triclinic Pd1 Pt11 Te6 (P1), close pair by DFT (r2SCAN) -> density of states within about 0.4 eV of the Fermi level 0.432 states/eV per atom
tetragonal Fe2 Pb3 Rh8 Sn1 Zn2 (I4/mmm) by DFT-PBEsol -> calculated band gap 0.0 eV
orthorhombic Co1 Ru1 Ta1 Ti1 (Pmmm), Pd-on-Co substitution (Pd(Co)), 1 in 8 by EV93 -> density of states within about 0.4 eV of the Fermi level 0.706 states/eV per atom, spin polarisation near the Fermi level 21.78 %, net spin moment of the cell 11.64 μB, largest spin moment on one atom 1.476 μB
Pt2Cu5 (C2/c), (001) surface, 6.8 Å film by DFT (r2SCAN) -> work function 4.7 eV
Y3Sc2AlIn2N8 (P2/m) by DFT-PBEsol -> volume 12 Å³/atom
tetragonal La2 P2 Y1 (P4/mbm) by DFT (r2SCAN) -> formation energy -1.4 eV/atom
monoclinic ordered Ba₀.₅Sr₁.₅Cu (C2/m), (1 1 0) surface, 12.5 Å film by DFT-PBEsol -> surface energy 0.6 J/m2
tetragonal Ge3 Mg1 Rh4 Sr2 (P4̄m2), neutral Ge-on-Rh antisite defect (Ge(Rh)) (site 2 of 3), 30-atom cell by DFT (r2SCAN) -> mean outward shift of the defect site's first shell of neighbours 0.077 Å, largest shift of a host atom 0.079 Å
rhombohedral Ge4 Ru3 W1 (R3), neutral vacancy on the W sublattice (V(W)), 32-atom cell by HISS -> density of states within about 0.4 eV of the Fermi level 0.370 states/eV per atom
orthorhombic Al1 C1 Y1 (Cmcm), (1 1 0) surface, 9.7 Å film by r2SCAN+SOC -> work function 3.2 eV
cubic ordered Cr₃Sn₀.₅Si₀.₅ (Pm3̄) by hybrid DFT (HSE06) -> volume 12 Å³/atom
rhombohedral Co3 Ni1 (R3̄m) by SevenNet-l3i5 (machine-learned potential) -> elastic constant C44 76.92 GPa, Poisson's ratio (Hill average) 0.282, longitudinal speed of sound in a polycrystal 5.565 km/s, transverse speed of sound in a polycrystal 3.064 km/s, elastic Debye temperature 459.1 K
orthorhombic As1 C1 Sc3 (Cmcm), (1 0 0) surface, 5.3 Å film by r2SCAN+SOC -> work function 3.1 eV
Mg2 Ni1 Y1, thin (001)-oriented layer, about 12 Å thick (on the ordered crystal's own axes) by DFT-PBEsol -> calculated band gap 0.0 eV
hexagonal As1 C2 Hf4 In1 (P6̄m2), neutral C-on-As antisite defect (C(As)), 32-atom cell by DFT-PBEsol -> density of states within about 0.4 eV of the Fermi level 0.439 states/eV per atom
monoclinic Ga1 In3 Mg2 O12 Zn4 (Pm) by DFT-PBEsol -> hole mass (harmonic mean over directions) 0.796 m_e, energy of mixing from MgZn2In2O6 and MgZn2Ga2O6 in the R3m structure 47.33 meV/atom